Calculated properties

Crystal & Space group & System & Functional & Remark & Result \\
\hline
TaN & No. 194 & on the lattice of TcN & DFT (LDA) & - & near-Fermi-level density of states (DOS, window half-width ≈ 0.2 eV) 0.240 states/eV per atom; avg. Fermi velocity v_F 5.176 10⁵ m/s \\
ZrSeTe & No. 187 & - & DFT-PBE & doubtful & near-Fermi-level density of states (DOS, window half-width ≈ 0.2 eV) 0.395 states/eV per atom \\